DFT results

NiAu$_2$GeO$_4$ in P2/m, no. 10; r2SCAN+U; modulus of rigidity (G): 60 GPa; E: 162 GPa
tetraphosphorus hexasulfide in P2$_1$/m, no. 11; r2SCAN+rVV10; modulus of rigidity (G): 7 GPa; E: 18 GPa
Ni$_7$AlS$_{16}$ in R$\bar{3}$, no. 148; DFT (r2SCAN); modulus of rigidity (G): 65 GPa; E: 158 GPa
Na3Fe5O9 in C2/c; r2SCAN+U+rVV10; modulus of rigidity (G): 38 GPa; E: 100 GPa